Calculated properties

Q: What does r2SCAN on PBEsol geometries give for a random distribution of scandium vacancies in Al3Sc [Pm-3m] (12.0 per 100 lattice sites, or 48% of the Sc sites)?
A: The estimated relative weight of Sc states in the Fermi-level PDOS is 51 % and the estimated relative weight of Al states in the Fermi-level PDOS is 49 %.

Task: estimate the r2SCAN on PBEsol geometries result for anti-site disordering in NiAl [Pm-3m] (long-range order parameter 0.75, where 1 is ordered and 0 random).
Answer: estimated relative weight of Ni states in the Fermi-level PDOS 92 % and estimated relative weight of Al states in the Fermi-level PDOS 8 %

Task: estimate the r2SCAN on PBEsol geometries result for a random distribution of Si on the Ta sublattice of TaN [Fm-3m] (12.0 per 100 lattice sites, or 24% of the Ta sites) (remark: the perfect host distorts too; many defects may have changed form on relaxing).
Answer: estimated relative weight of Ta states in the Fermi-level PDOS 85 %, estimated relative weight of N states in the Fermi-level PDOS 13 % and estimated relative weight of Si states in the Fermi-level PDOS 3 %

Task: estimate the r2SCAN on PBEsol geometries result for a random distribution of silicon vacancies in MoSi2 [I4/mmm] (12.2 per 100 lattice sites, or 18% of the Si sites) (remark: the lattice partly rebuilt itself on relaxing; a cell changed shape, which a film might not allow; not fully relaxed).
Answer: estimated relative weight of Mo states in the Fermi-level PDOS 90 % and estimated relative weight of Si states in the Fermi-level PDOS 10 %

Q: What does r2SCAN on PBEsol geometries give for a random distribution of P on the Ti sublattice of Ti [P6_3/mmc] (12.0 per 100 lattice sites) (remark: the lattice partly rebuilt itself on relaxing; a cell changed shape, which a film might not allow)?
A: The estimated relative weight of Ti states in the Fermi-level PDOS is 100 % and the estimated relative weight of P states in the Fermi-level PDOS is 0.0 %.

Task: estimate the r2SCAN on PBEsol geometries result for a random distribution of aluminum vacancies in RhAl [Pm-3m] (6.1 per 100 lattice sites, or 12% of the Al sites).
Answer: estimated relative weight of Rh states in the Fermi-level PDOS 96 % and estimated relative weight of Al states in the Fermi-level PDOS 4 %

Q: What does r2SCAN on PBEsol geometries give for the amorphous phase of Mo30Si45N25 (melt-quenched) (remark: a learned potential made the glass)?
A: The rough Mo-derived fraction of the atom-projected DOS at the Fermi level is 86 %, the rough Si-derived fraction of the atom-projected DOS at the Fermi level is 9 % and the rough N-derived fraction of the atom-projected DOS at the Fermi level is 5 %.

Q: What does r2SCAN on PBEsol geometries give for amorphous Al5W (melt-quenched) (remark: a learned potential made the glass)?
A: The rough Al-derived fraction of the atom-projected DOS at the Fermi level is 31 % and the rough W-derived fraction of the atom-projected DOS at the Fermi level is 69 %.

Task: estimate the r2SCAN on PBEsol geometries result for randomly placed interstitial H atoms in NiSi [Pnma] (12.0 per 100 lattice sites).
Answer: estimated relative weight of Ni states in the Fermi-level PDOS 80 %, estimated relative weight of Si states in the Fermi-level PDOS 20 % and estimated relative weight of H states in the Fermi-level PDOS 0.0 %

Q: What does r2SCAN on PBEsol geometries give for a random distribution of Al on the Rh sublattice of Rh [Fm-3m] (2.9 per 100 lattice sites)?
A: The estimated relative weight of Rh states in the Fermi-level PDOS is 100 % and the estimated relative weight of Al states in the Fermi-level PDOS is 0.0 %.

Q: What does PBEsol give for a random distribution of Si on the Co sublattice of Co [P6_3/mmc] (12.0 per 100 lattice sites, begun with parallel moments)?
A: The estimated relative weight of Co states in the Fermi-level PDOS is 99 % and the estimated relative weight of Si states in the Fermi-level PDOS is 1 %.

Q: What does r2SCAN on PBEsol geometries give for nitrogen atoms inserted at random interstitial positions in NiSi2 [Fm-3m] (12.1 per 100 lattice sites) (remark: not fully relaxed)?
A: The estimated relative weight of Ni states in the Fermi-level PDOS is 64 %, the estimated relative weight of Si states in the Fermi-level PDOS is 30 % and the estimated relative weight of N states in the Fermi-level PDOS is 6 %.

Q: What does r2SCAN on PBEsol geometries give for a random distribution of Al on the Ti sublattice of TiN [Fm-3m] (12.0 per 100 lattice sites, or 24% of the Ti sites)?
A: The estimated relative weight of Ti states in the Fermi-level PDOS is 89 %, the estimated relative weight of N states in the Fermi-level PDOS is 11 % and the estimated relative weight of Al states in the Fermi-level PDOS is 0.0 %.

Task: estimate the r2SCAN on PBEsol geometries result for a random distribution of H on the N sublattice of Ta2N [P-3m1] (6.1 per 100 lattice sites, or 18% of the N sites).
Answer: estimated relative weight of Ta states in the Fermi-level PDOS 98 %, estimated relative weight of N states in the Fermi-level PDOS 2 % and estimated relative weight of H states in the Fermi-level PDOS 0.0 %

Q: What does r2SCAN on PBEsol geometries give for a random distribution of O on the C sublattice of TaC [Fm-3m] (2.9 per 100 lattice sites, or 6% of the C sites)?
A: The estimated relative weight of Ta states in the Fermi-level PDOS is 86 %, the estimated relative weight of C states in the Fermi-level PDOS is 13 % and the estimated relative weight of O states in the Fermi-level PDOS is 1 %.

Q: What does r2SCAN on PBEsol geometries give for carbon atoms inserted at random interstitial positions in Ir [Fm-3m] (12.0 per 100 lattice sites)?
A: The estimated relative weight of Ir states in the Fermi-level PDOS is 100 % and the estimated relative weight of C states in the Fermi-level PDOS is 0.0 %.

Task: estimate the r2SCAN on PBEsol geometries result for a random distribution of aluminum vacancies in Al3Lu [Pm-3m] (5.8 per 100 lattice sites, or 8% of the Al sites).
Answer: estimated relative weight of Lu states in the Fermi-level PDOS 67 % and estimated relative weight of Al states in the Fermi-level PDOS 33 %

Q: What does r2SCAN on PBEsol geometries give for a random distribution of Si on the W sublattice of W2N [I4_1/amd] (6.2 per 100 lattice sites, or 9% of the W sites) (remark: many defects may have changed form on relaxing)?
A: The estimated relative weight of W states in the Fermi-level PDOS is 92 %, the estimated relative weight of N states in the Fermi-level PDOS is 7 % and the estimated relative weight of Si states in the Fermi-level PDOS is 1 %.

Q: What does r2SCAN on PBEsol geometries give for randomly placed Zr vacancies in ZrN [Fm-3m] (2.9 per 100 lattice sites, or 6% of the Zr sites)?
A: The estimated relative weight of Zr states in the Fermi-level PDOS is 82 % and the estimated relative weight of N states in the Fermi-level PDOS is 18 %.

Q: What does r2SCAN on PBEsol geometries give for a random distribution of Si on the Ti sublattice of TiSi2 [Fddd] (6.2 per 100 lattice sites, or 19% of the Ti sites) (remark: many defects may have changed form on relaxing)?
A: The estimated relative weight of Ti states in the Fermi-level PDOS is 72 % and the estimated relative weight of Si states in the Fermi-level PDOS is 28 %.

Q: What does r2SCAN on PBEsol geometries give for a random distribution of B on the N sublattice of HfN [Fm-3m] (2.9 per 100 lattice sites, or 6% of the N sites)?
A: The estimated relative weight of Hf states in the Fermi-level PDOS is 83 %, the estimated relative weight of N states in the Fermi-level PDOS is 16 % and the estimated relative weight of B states in the Fermi-level PDOS is 1 %.

Task: estimate the r2SCAN on PBEsol geometries result for a random distribution of zirconium vacancies in Al3Zr [Pm-3m] (5.8 per 100 lattice sites, or 23% of the Zr sites).
Answer: estimated relative weight of Zr states in the Fermi-level PDOS 64 % and estimated relative weight of Al states in the Fermi-level PDOS 36 %

Task: estimate the r2SCAN on PBEsol geometries result for oxygen atoms inserted at random interstitial positions in TiSi [Pnma] (6.2 per 100 lattice sites).
Answer: estimated relative weight of Ti states in the Fermi-level PDOS 93 %, estimated relative weight of Si states in the Fermi-level PDOS 5 % and estimated relative weight of O states in the Fermi-level PDOS 2 %

Q: What does r2SCAN on PBEsol geometries give for randomly placed interstitial O atoms in Ru2Al3 [I4/mmm] (3.0 per 100 lattice sites)?
A: The estimated relative weight of Al states in the Fermi-level PDOS is 8 %, the estimated relative weight of Ru states in the Fermi-level PDOS is 90 % and the estimated relative weight of O states in the Fermi-level PDOS is 1 %.